Calculated properties

With ωB97M-V//r2SCAN+rVV10, we obtain for CF3COOH adsorbed on amorphous Si3N4 with 4.3 NH2 and 4.3 NH per nm² (coverage 0.86 per nm², intact) (remark: not checked against measurements; one small patch, and a learned potential made the glass; the surface is metastable, as it has a lower form; at best metastable, as a reacted form is lower in r2SCAN+rVV10) an adsorption energy (negative if bound) of -0.95 eV.
Calculations on intact adsorbed SiH3(NiPr2) on pristine NiAl (110) facet (coverage 1.08 per nm²) with r2SCAN on r2SCAN+rVV10 geometries (remark: partly dissociated, with a bond stretched by over 18%) yield a work function of the adsorbate-covered surface of 3.80 eV.
Calculations on an In atom (bonded to 5 O; 3.38 Å from the defect) at interstitial H (charge -1; as H on metal; nearest metals In at 2.0 Å, In at 2.0 Å, In at 2.6 Å, In at 2.8 Å and In at 3.4 Å) in In2O3 in the amorphous phase with DFT-r2SCAN (remark: such values missed their lab check, which had only other elements; a learned potential made the glass; usually not the lowest form at this charge) yield a C_Q (e²qQ/h) of ¹¹⁵In of 310 MHz and an EFG asymmetry parameter η of 0.47.
Calculations on a Si dangling bond (backed by two Si and one Ge, a centre of the Pb family) near the interface of SiO2 layer on Si0.75Ge0.25(001) strained to match silicon in-plane (0.9 Å into the Si0.75Ge0.25 from interface 1, total charge +1, reaction: Si-H + H on an anion → bare Si + H2) with DFT-HSE06 (remark: one path at one site in one model; an end point may not be fully relaxed; the reactants have a lower arrangement; this method missed its lab check) yield a ΔE of the initial state vs. lone neutral DB, free H2 and one hole at E_VBM(Si0.75Ge0.25) of -0.26 eV.